First-principles data

1. BaY$_2$F$_8$ (BYF) [No. 12]: r²SCAN κ$_L$ along a at 300 K (BTE, r2SCAN) 2.98 W m⁻¹ K⁻¹, κ$_{ph}$(300 K) parallel to b from the Peierls–Boltzmann equation at the r²SCAN level 2.49 W m⁻¹ K⁻¹, lattice thermal conductivity along [001] at 300 K obtained by solving the BTE with r2SCAN force constants 3.20 W m⁻¹ K⁻¹, MFP below which phonons contribute 50% of κ$_{lat}$ at 300 K (r²SCAN, BTE) 9.0 nm, κ$_L$ (avg., isotopically pure, 300 K, r2SCAN-BTE) 2.85 W m⁻¹ K⁻¹, four-phonon contribution to the total scattering rate of heat-carrying phonons at 300 K (BTE, r2SCAN) 9.0 %; vs experiment: thermal conductivity 3.5 W/(m K) (monoclinic, 300 K)
2. Mn$_2$FeSn$_3$ [No. 65]: r²SCAN average volume per atom 19 Å3/atom
3. Na$_2$CaP$_4$O$_{12}$ [No. 125]: r²SCAN (remark: without LO-TO splitting) ω$_{max}$(Γ) 1277 1/cm
4. Cs$_2$Zn$_3$SnP$_4$ [No. 21], temperature: 300, mass of: Cs, mass: 1.0: Boltzmann equation in r2SCAN+rVV10, with Cs's mass set to 1 r2SCAN Boltzmann-transport lattice thermal conductivity κ$_{lat}$ at 300 K, averaged over x, y and z, with the mass of one element artificially changed 3.00 W m⁻¹ K⁻¹, lattice thermal conductivity along the most conductive direction at 300 K (BTE, r2SCAN, atomic mass of one element changed) 3.45 W m⁻¹ K⁻¹, lowest directional κ$_L$ at 300 K (r2SCAN, phonon BTE, mass of one element altered) 2.24 W m⁻¹ K⁻¹, κ$_L$,max/κ$_L$,min at 300 K (r²SCAN, BTE, mass of one element modified) 1.54, mean phonon thermal conductivity of the isotopically pure crystal at 300 K from the Boltzmann transport equation in r2SCAN, with the mass of one element altered 3.03 W m⁻¹ K⁻¹, mean relative phonon linewidth at 300 K (BTE, r2SCAN, one element's mass changed) 4.20 %